Calculated properties

Q: What does r2SCAN give for an I interstitial defect in AlTiN2 [I4_1/amd] (I takes a site of N and pushes that atom out, under 1 bar of I2, if no compound forms) (remark: not checked against measurements; the small cell strains the interstitial, raising its energy)?
A: The log10 of the iodine solubility (atoms per host atom) at 100 °C is -202.6, the log10 of the iodine solubility (atoms per host atom) at 400 °C is -114.6 and the log10 of the iodine solubility (atoms per host atom) at 800 °C is -73.7.